{"compound": "Rh at an Ru site in a-Ru₄₆W₂₈N₂₆", "system": "mean over sites", "method": "DFT (r2SCAN)", "remark": "a learned potential made the glass", "net atomic charge of Rh from Bader analysis [e]": -0.16, "Bader volume of Rh [Å³]": 14.4, "magnetic moment per Rh atom [μ_B]": 0.0, "nearest-neighbor distance of Rh [Å]": 2.05}
{"compound": "Rh adatom on a free-standing 1H-MoSe₂ monolayer with a V_Se2 column vacancy (top and bottom Se of the same column missing)", "system": "where it lands", "method": "r²SCAN+rVV10", "net atomic charge of Rh from Bader analysis [e]": -0.18, "Hirshfeld atomic spin moment, Rh [μ_B]": 0.80, "net magnetic moment (spin) [μ_B]": 1, "shortest Rh-Mo distance [Å]": 2.56}
{"compound": "one rhodium atom on a suspended hexagonal BN single layer with one boron monovacancy", "system": "where it lands", "method": "r²SCAN+rVV10", "net atomic charge of Rh from Bader analysis [e]": 0.90, "Hirshfeld atomic spin moment, Rh [μ_B]": 0.00, "net magnetic moment (spin) [μ_B]": 0, "shortest Rh-N distance [Å]": 1.89}
{"compound": "bare Rh(111)", "system": "surface Rh atom (bonded to 9 Rh, and to Cl of the adsorbate; level with the adsorbate-free surface's top heavy atom; one of 3 alike) beside intact adsorbed SiCl4, coverage 1.01 per nm²", "method": "r²SCAN on r²SCAN+rVV10 geometries", "remark": "at best metastable, as a reacted form is lower", "ground-state q_Bader(Rh) [e]": -0.01, "Bader charge of Rh with the core hole (hole charge included) [e]": -0.12}
{"compound": "Rh (single atom) / free-standing pristine 1L 1T-HfSe₂", "system": "where it lands", "method": "r²SCAN+rVV10", "net atomic charge of Rh from Bader analysis [e]": -0.22, "Hirshfeld atomic spin moment, Rh [μ_B]": 0.52, "net magnetic moment (spin) [μ_B]": 1, "shortest Rh-Se distance [Å]": 2.41, "shortest Rh-Hf distance [Å]": 2.81}
{"compound": "single Rh atom on freestanding pristine monolayer 1H-WS₂", "system": "where it lands", "method": "r²SCAN+rVV10", "net atomic charge of Rh from Bader analysis [e]": 0.25, "Hirshfeld atomic spin moment, Rh [μ_B]": 0.71, "net magnetic moment (spin) [μ_B]": 1, "shortest Rh-S distance [Å]": 2.25, "shortest Rh-W distance [Å]": 2.73}
{"compound": "one Rh atom on suspended single-layer 1H-MoS₂ with a vacancy cluster of one Mo plus three nearest-neighbour S atoms, cut from the top face", "system": "where it lands from below", "method": "r²SCAN+rVV10", "net atomic charge of Rh from Bader analysis [e]": 0.01, "Hirshfeld atomic spin moment, Rh [μ_B]": 0.33, "net magnetic moment (spin) [μ_B]": 3, "shortest Rh-S distance [Å]": 2.27, "shortest Rh-Mo distance [Å]": 2.89}
{"compound": "one excess Rh atom in hydrogenated a-SiN at 20 at.% H", "system": "charge +3, mean over cells' lowest sites", "method": "DFT (r2SCAN)", "remark": "the glass is a bond-switching model; the guest binds to a flaw of the glass in some cells", "net atomic charge of Rh from Bader analysis [e]": 0.78, "net magnetic moment (spin) [μ_B]": 0}
{"compound": "an extra Rh atom in amorphous WN", "system": "relaxed from the largest voids, mean over sites", "method": "DFT (r2SCAN)", "remark": "a learned potential made the glass", "Bader effective charge of Rh at the easiest hop's saddle, positive for electron loss [e]": -0.06, "atoms-in-molecules (AIM) volume of Rh at the saddle of the easiest diffusion jump [Å³]": 16.1, "atomic magnetic moment of Rh at the saddle of the minimum-barrier hop [μ_B]": 0.0, "Rh nearest-neighbor distance in the transition state of the easiest hop [Å]": 2.05}
{"compound": "Rh/1T-SnS₂ monolayer with one upper-face S monovacancy (one Rh atom, no substrate)", "system": "where it lands from above", "method": "r²SCAN+rVV10", "net atomic charge of Rh from Bader analysis [e]": -0.08, "Hirshfeld atomic spin moment, Rh [μ_B]": 0.38, "net magnetic moment (spin) [μ_B]": 1, "shortest Rh-S distance [Å]": 2.35, "shortest Rh-Sn distance [Å]": 2.47}
{"compound": "Ru", "space_group": "P6₃/mmc", "system": "Rh substituting for Ru at the (101̄2) coherent twin boundary", "method": "DFT (r2SCAN)", "Bader charge of Rh on the tighter site in the fault plane [e]": -0.25, "Rh nearest-neighbor distance, tighter site in the fault plane [Å]": 2.544, "Bader charge of Rh far from the fault [e]": -0.23, "nearest-neighbor distance of Rh far from the fault [Å]": 2.65, "defect relaxation volume away from the fault, in the bulk-like region [Å³]": 0.1}
{"compound": "an extra Rh atom in amorphous Ni60Nb40", "system": "relaxed from the largest voids, mean over sites", "method": "DFT (r2SCAN)", "remark": "a learned potential made the glass", "Bader effective charge of Rh at the easiest hop's saddle, positive for electron loss [e]": -0.87, "atoms-in-molecules (AIM) volume of Rh at the saddle of the easiest diffusion jump [Å³]": 17.3, "atomic magnetic moment of Rh at the saddle of the minimum-barrier hop [μ_B]": 0.0, "Rh nearest-neighbor distance in the transition state of the easiest hop [Å]": 2.37}